Simulation summary

formula & symmetry & case & theory & remark & result \\
\hline
Bi2Se2S & R3m, No. 160 & at 300 K & r²SCAN+rVV10 & - & median vg (heat carriers, highest-κ direction) 1.2 km/s; median heat-carrier lifetime in the most thermally conductive direction 17 ps \\
D022 Al3Ti & I4/mmm, No. 139 & at 300 K & r²SCAN & - & median vg (heat carriers, highest-κ direction) 2.8 km/s; median heat-carrier lifetime in the most thermally conductive direction 10 ps \\
MgBeTe2 & I-42d & electrons & r²SCAN + SOC & - & S at carrier concentration 1e+18 cm⁻³ and T = 300 K -371 μV/K; S at carrier concentration 1e+19 cm⁻³ and T = 300 K -184 μV/K; S at carrier concentration 1e+20 cm⁻³ and T = 300 K -56 μV/K \\
NH4GaF4 & I4/mcm & - & r²SCAN+rVV10 & has imaginary modes; without LO-TO splitting & top zone-centre optical mode 3479 1/cm \\
AgRb2AsS4 & P-1, No. 2 & conduction-band electrons & r²SCAN + SOC & - & largest ratio of power factor to scattering time at 300 K 4.5 ×10¹⁰ W/(m K² s); largest ratio of power factor to scattering time at 600 K 13 ×10¹⁰ W/(m K² s); largest ratio of power factor to scattering time at 900 K 21 ×10¹⁰ W/(m K² s) \\
PtGeS & Pca21, No. 29 & at 600 K & r²SCAN & - & a-axis lattice thermal conductivity of a single 100 nm grain 6.4 W/m·K; intragrain lattice thermal conductivity along b for a grain size of 100 nm 5.1 W/m·K; c-axis lattice thermal conductivity of a single 100 nm grain 7.1 W/m·K \\
BeLuRbF6 & P21/m, No. 11 & - & r²SCAN & - & root-mean-square displacement of beryllium atoms along a at 298 K 0.087 Å; b-axis RMS displacement of Be at 298 K 0.086 Å; rms displacement of Be along c at 298 K 0.086 Å; root-mean-square displacement of fluorine atoms along a at 298 K 0.105 Å; b-axis RMS displacement of F at 298 K 0.115 Å; rms displacement of F along c at 298 K 0.113 Å \\
Mg2Ta2O7 & P-1 & - & r²SCAN & - & relative change in cell parameter a (%) for a relative volume change of 1% 0.41; percent change in lattice parameter b per 1% change in volume 0.35; percent c-axis strain at 1% volumetric strain 0.30 \\
NbZrCrO6 & P42nm, No. 102 & - & r²SCAN+U & without LO-TO splitting & top zone-centre optical mode 811 1/cm \\
Ba7CrB6O18 & P-1, No. 2 & - & r²SCAN+U & - & constant-volume specific heat capacity at 298 K 0.406 kJ/(kg K) \\
Au2BaGeSe2S2 & C2, No. 5 & - & r²SCAN and r²SCAN+rVV10 & - & static k value 12.6 \\
In2Te2Se & Cc & at 600 K & r²SCAN+rVV10 & - & a-axis lattice thermal conductivity 0.95 W/m·K; κL,b 0.65 W/m·K; κL along c 0.95 W/m·K \\